Computed values

| crystal | symmetry | theory | result |
|---|---|---|---|
| GaAg10Mg6 | #162 | r2SCAN meta-GGA | V_zz(Mg) 0.66 ×10²¹ V/m²; EFG asymmetry parameter η at the Mg site 0.05; Mg quadrupolar coupling constant C_Q (absolute value) 3.16 MHz; Mg NQR frequency ν_NQR (highest line) 0.946 MHz; V_zz(Ga) 4.38 ×10²¹ V/m²; EFG asymmetry parameter η at the Ga site 0.00 |
| Be7Rh2 | #63 | r2SCAN meta-GGA | V_zz(Rh) 3.15 ×10²¹ V/m²; EFG asymmetry parameter η at the Rh site 0.38 |
| In3Zr4Sc2N3 | #15 | r2SCAN meta-GGA | V_zz(Sc) 1.63 ×10²¹ V/m²; EFG asymmetry parameter η at the Sc site 0.02; Sc quadrupolar coupling constant C_Q (absolute value) 8.65 MHz; Sc NQR frequency ν_NQR (highest line) 1.85 MHz |
| Pt3GeSi2 | #11 | r2SCAN meta-GGA | V_zz(Ge) -10.9 ×10²¹ V/m²; EFG asymmetry parameter η at the Ge site 0.31; Ge quadrupolar coupling constant C_Q (absolute value) 51.7 MHz; Ge NQR frequency ν_NQR (highest line) 8.54 MHz |
| Ag4PuF10 | I4/m | r2SCAN+U | V_zz(Ag) -10.8 ×10²¹ V/m²; EFG asymmetry parameter η at the Ag site 0.49 |
| Al2Ga2YCa | #164 | r2SCAN meta-GGA | V_zz(Ga) 4.15 ×10²¹ V/m²; EFG asymmetry parameter η at the Ga site 0.00; Ga quadrupolar coupling constant C_Q (absolute value) 17.2 MHz; Ga NQR frequency ν_NQR (highest line) 8.59 MHz; V_zz(Al) 1.25 ×10²¹ V/m²; EFG asymmetry parameter η at the Al site 0.00 |
| Y4SbSe3 | #139 | r2SCAN+rVV10 | V_zz(Sb) 1.47 ×10²¹ V/m²; EFG asymmetry parameter η at the Sb site 0.00; Sb quadrupolar coupling constant C_Q (absolute value) 19.4 MHz; Sb NQR frequency ν_NQR (highest line) 5.81 MHz |
| Al4ZnAg3 | #71 | r2SCAN meta-GGA | V_zz(Zn) 8.34 ×10²¹ V/m²; EFG asymmetry parameter η at the Zn site 0.65; Zn quadrupolar coupling constant C_Q (absolute value) 24.6 MHz; Zn NQR frequency ν_NQR (highest line) 6.89 MHz; V_zz(Al) -1.03 ×10²¹ V/m²; EFG asymmetry parameter η at the Al site 0.31 |
| α-ZrNI | #59 | r2SCAN+rVV10 | V_zz(Zr) 11.0 ×10²¹ V/m²; EFG asymmetry parameter η at the Zr site 0.35; Zr quadrupolar coupling constant C_Q (absolute value) 46.7 MHz; Zr NQR frequency ν_NQR (highest line) 13.7 MHz; V_zz(N) 0.55 ×10²¹ V/m²; EFG asymmetry parameter η at the N site 0.85 |
| AuAgCs2Cl6 | #139 | r2SCAN+rVV10 | V_zz(Cs) 1.94 ×10²¹ V/m²; EFG asymmetry parameter η at the Cs site 0.00; Cs quadrupolar coupling constant C_Q (absolute value) 0.161 MHz; Cs NQR frequency ν_NQR (highest line) 0.034 MHz; V_zz(Ag) -13.8 ×10²¹ V/m²; EFG asymmetry parameter η at the Ag site 0.00 |
| Ga2PdBa3 | #15 | r2SCAN meta-GGA | V_zz(Pd) -14.8 ×10²¹ V/m²; EFG asymmetry parameter η at the Pd site 0.34; Pd quadrupolar coupling constant C_Q (absolute value) 236 MHz; Pd NQR frequency ν_NQR (highest line) 69.4 MHz; V_zz(Ga) -7.40 ×10²¹ V/m²; EFG asymmetry parameter η at the Ga site 0.27 |
| Zn9Cu2La3 | #71 | r2SCAN meta-GGA | V_zz(Cu) 2.30 ×10²¹ V/m²; EFG asymmetry parameter η at the Cu site 0.75; Cu quadrupolar coupling constant C_Q (absolute value) 12.2 MHz; Cu NQR frequency ν_NQR (highest line) 6.67 MHz |
| AgCs5I4 | #139 | r2SCAN+rVV10 | V_zz(Ag) 0.20 ×10²¹ V/m²; EFG asymmetry parameter η at the Ag site 0.00 |
| Ir9LaCa2 | #166 | r2SCAN meta-GGA | V_zz(Ca) 0.61 ×10²¹ V/m²; EFG asymmetry parameter η at the Ca site 0.00; Ca quadrupolar coupling constant C_Q (absolute value) 0.599 MHz; Ca NQR frequency ν_NQR (highest line) 0.128 MHz; V_zz(La) 12.7 ×10²¹ V/m²; EFG asymmetry parameter η at the La site 0.00 |
| Ni7Te6O18Cl2 | #148 | r2SCAN+U | V_zz(Te) -46.8 ×10²¹ V/m²; EFG asymmetry parameter η at the Te site 0.45; V_zz(Cl) 1.18 ×10²¹ V/m²; EFG asymmetry parameter η at the Cl site 0.00; Cl quadrupolar coupling constant C_Q (absolute value) 2.33 MHz; Cl NQR frequency ν_NQR (highest line) 1.17 MHz |
| RuMgAs | #189 | r2SCAN meta-GGA | V_zz(Mg) -0.66 ×10²¹ V/m²; EFG asymmetry parameter η at the Mg site 0.81; Mg quadrupolar coupling constant C_Q (absolute value) 3.18 MHz; Mg NQR frequency ν_NQR (highest line) 0.868 MHz; V_zz(Ru) 7.32 ×10²¹ V/m²; EFG asymmetry parameter η at the Ru site 0.51 |